When K₂OsBr₄Cl₂ [C2/m] is calculated with r2SCAN+rVV10 shifted to the HSE06 gap, the refractive index at 589 nm (at 7° from c) is 2.14, the refractive index at 589 nm (along b) is 2.18 and the refractive index at 589 nm (nearly perpendicular to the bc plane) is 2.26.
We ran r2SCAN shifted to the HSE06 gap on Li₂AgCl₃ [Fdd2] and found that its refractive index at 589 nm (along a) is 1.70, its refractive index at 589 nm (along b) is 1.70 and its refractive index at 589 nm (along c) is 1.69.
We ran r2SCAN+rVV10 shifted to the HSE06 gap on Cs3LaBr6 [C2/c] and found that its refractive index at 589 nm (at 14° from c) is 1.74, its refractive index at 589 nm (along b) is 1.75 and its refractive index at 589 nm (at 23° from a) is 1.76.
When orthorhombic BaBr₂ is calculated with r2SCAN+rVV10 shifted to the HSE06 gap, the refractive index at 589 nm (along a) is 1.91, the refractive index at 589 nm (along b) is 1.91 and the refractive index at 589 nm (along c) is 1.92. In the lab, BaBr2 (Pnma) shows a refractive index of 1.793 (at 589 nm).
When Na₃Y₃PdO₈ [R3̄m] is calculated with r2SCAN shifted to the HSE06 gap, the refractive index at 589 nm (across c) is 2.08 and the refractive index at 589 nm (along c) is 1.89.
When Na₂Ta₂(P₂O₇)₃ [P6₃/m] is calculated with r2SCAN shifted to the HSE06 gap, the refractive index at 589 nm (across c) is 1.67 and the refractive index at 589 nm (along c) is 1.62.
When HgZnS₂ [P4̄m2] is calculated with r2SCAN shifted to the HSE06 gap, the refractive index at 589 nm (across c) is 2.72 and the refractive index at 589 nm (along c) is 2.90.
We ran r2SCAN+U shifted to the HSE06 gap on Zn₂CoTeO₆ [C2/c] and found that its refractive index at 589 nm (perpendicular to the bc plane) is 1.98, its refractive index at 589 nm (along b) is 2.03 and its refractive index at 589 nm (along c) is 2.04.
When K₂MnI₂Cl₂ [C2/m] is calculated with r2SCAN+U+rVV10 shifted to the HSE06 gap, the refractive index at 589 nm (at 19° from a) is 1.81, the refractive index at 589 nm (at 12° from c) is 1.87 and the refractive index at 589 nm (along b) is 1.88.
We ran r2SCAN+rVV10 shifted to the HSE06 gap on Cs4GeBr6 [R-3c] and found that its refractive index at 589 nm (across c) is 1.88 and its refractive index at 589 nm (along c) is 1.89.
When K₃Cr(PO₄)₂ [C2/m] is calculated with r2SCAN+U shifted to the HSE06 gap, the refractive index at 589 nm (at 23° from c) is 1.67, the refractive index at 589 nm (nearly perpendicular to the ac plane) is 1.69 and the refractive index at 589 nm (at 23° from a) is 1.69.
We ran r2SCAN+rVV10 shifted to the HSE06 gap on KNpH2F8 [P-1] and found that its refractive index at 589 nm (at 39° from a) is 1.46, its refractive index at 589 nm (at 40° from b) is 1.51 and its refractive index at 589 nm (at 43° from c) is 1.54.